Calculated properties

Q: What does r²SCAN give for wurtzite Al₀.₆₇Sc₀.₃₃N with 12.5% Be on the cation sublattice compensated by V_N on 4.17% of N sites (0 GPa, one Al₂₆Sc₁₆Be₆N₄₆ quasirandom supercell, spatially uniform +P to −P switching through P6_3/mmc) (remark: not checked against measurements)?
A: The barrier height for polarization switching is 124.8 meV per formula unit, the ΔE(reversed − initial), same dopant site occupancy is 36.4 meV per formula unit and the spontaneous polarization P_s (half the switched charge along c) is 96.1 μC cm⁻².

Q: What does harmonic transition-state theory on rev-vdW-DF2 give for the surface reaction SiF₂N(CH₃)₂_ads → N(CH₃)₂_ads + SiF₂_ads on tetragonal MoSi₂(112), Si termination (remark: this method missed its lab check on barriers)?
A: The 200 °C forward rate constant, log10(k/s⁻¹) is 5.8, the 300 °C forward rate constant, log10(k/s⁻¹) is 7.1, the 400 °C forward rate constant, log10(k/s⁻¹) is 8.0 and the log10 of the reverse reaction rate per site in s⁻¹ at unit coverages and 300 °C is 9.5.